Computed values

We ran MACE-MPA-0 (machine-learned potential) on Y₇ScO₁₂ in Pm and found that its formation energy per atom is -3.56 eV/atom.